{"compound": "free-standing Hf0.5Zr0.5O2 slab (parent phase: polar orthorhombic Pca21, orientation: (111), cation layers: 4)", "system": "Ps along c, interleaved Hf and Zr atomic layers, each surface carrying 4 H2O and the positive one donating 1 H⁺ to the negative one, counts per 45 Å² cell", "method": "r²SCAN+rVV10", "remark": "not checked against measurements", "surface energy per unit area (mean of both faces, relative to the crystal and free H2O at 0 K) [J m⁻²]": -0.30, "ΔE vs. bulk m-phase (P21/c) and free H2O at 0 K [meV per cation]": -67.6, "E(parent bulk) − E(monoclinic P21/c bulk) [meV per cation]": 38.7, "H2O adsorption energy per cell relative to the bare film (negative = favorable) [eV]": -10.935}
{"compound": "free-standing HfO2 slab (parent phase: polar orthorhombic Pca21, orientation: (101), cation layers: 8)", "system": "polar axis: c, cell area: 36 Å², positive face: N replaces O, negative face: H⁺ added, 1 of each per cell", "method": "LDA on r²SCAN+rVV10 geometries", "remark": "not checked against measurements", "surface energy per unit area (mean of both faces, relative to the crystal and free NH3 and H2O at 0 K) [J m⁻²]": 2.20, "E_form referenced to monoclinic P21/c bulk and free molecular NH3 and H2O at 0 K [meV per cation]": 672.8, "E(parent bulk) − E(monoclinic P21/c bulk) [meV per cation]": 48.6, "ΔE per added surface charge pair vs. the bare slab (NH3 consumed, H2O released, ΔE < 0 is favorable) [eV]": -0.036}
{"compound": "free-standing ZrO2 slab (parent phase: polar orthorhombic Pca21, orientation: (111), cation layers: 4)", "system": "P ∥ c, 1×2 cell, 1 O²⁻ moved (P− face → P+ face) per 92 Å²", "method": "r²SCAN on r²SCAN+rVV10 geometries", "remark": "not checked against measurements", "surface energy per unit area (mean of both faces) [J m⁻²]": 1.28, "energy difference E − Em (m: bulk monoclinic P21/c phase) [meV per cation]": 508.4, "E(parent bulk) − E(monoclinic P21/c bulk) [meV per cation]": 50.0, "reaction energy ΔEr for placing charges on the bare slab's two surfaces (per pair, exothermic if negative) [eV]": -0.403, "vacuum level offset ΔE_vac (positive polar face minus negative polar face) [eV]": 0.23}
{"compound": "a free-standing (101) film of 3 cation layers cut from anatase (I41/amd) TiO2", "system": "bare", "method": "PBEsol in Quantum ESPRESSO on r²SCAN+rVV10 geometries", "remark": "not checked against measurements", "surface energy per unit area (mean of both faces) [J m⁻²]": 0.59}